Simulation summary

## PtSSe (P21/m), sheet, 1 layer
optB88-vdW results
electron affinity: 4.61 eV

## Sn3SeTe2 (P-3m1), (10-10) surface, 7.6 Å film
DFT-LDA results
electron affinity: 4.65 eV

## Ge5STe4 (Cm), (010) surface, 4.1 Å film
GGA-PBEsol results
electron affinity: 3.94 eV

## LiBGeO4 (I-4), (100) surface, 11.3 Å film
GGA-PBEsol results
electron affinity: 3.69 eV

## aluminium arsenide, film with its surfaces parallel to the (10-10) planes, thickness ≈ 14 Å, Sb substituted for the outermost As
r²SCAN+rVV10 results
electron affinity: 3.77 eV

## orthorhombic ordered HgSe0.4Te0.6(100) slab (Imm2, orthorhombic), 6.9 Å thick layer
revPBE+D3 results
electron affinity: 3.80 eV

## SnBiSbSe4, two-dimensional crystal
GGA-PBEsol results
remark: doubtful
electron affinity: 5.04 eV

## rhombohedral ordered InSe0.5S0.5 (R3m, rhombohedral), two-dimensional crystal, 1 monolayer
rVV10 results
remark: doubtful
electron affinity: 5.00 eV

## tetragonal hafnium dioxide(100) slab (P4_2/nmc, tetragonal), 7.1 Å thick layer
GGA-PBEsol results
electron affinity: 2.11 eV
experiment: HfO2 (phase not stated): electron affinity = 2.7 eV

## polar orthorhombic zirconium oxide(100) slab, 10.5 Å thick layer
r²SCAN results
electron affinity: 3.63 eV
experiment: ZrO2 (phase not stated): electron affinity = 2.5 eV

## indium(III) antimonide(110) slab, 18.8 Å thick layer
GGA-PBE results
electron affinity: 4.24 eV
experiment: electron affinity = 4.59 eV (single crystal, (110) face, photoelectric threshold minus gap)

## monoclinic ordered GaP0.5As0.5(100) slab (C2/m, monoclinic), 13.1 Å thick layer
PBEsol+D3+SOC results
electron affinity: 4.49 eV

## gallium monosulfide, two-dimensional crystal
HSE06@PBE results
electron affinity: 3.52 eV

## rhombohedral ordered Sn0.25Si0.25Ge0.5(11-20) slab (R3m, rhombohedral), hydrogen-terminated film, 6.2 Å thick
GGA-PBEsol results
electron affinity: 3.42 eV

## In3GaSe3S (Pm), sheet, 3 layers
PBE0@PBE results
remark: doubtful
electron affinity: 3.88 eV

## 3R-tungsten disulphide, two-dimensional crystal, N = 4 layers
PBE+D3(BJ) results
remark: doubtful
electron affinity: 3.90 eV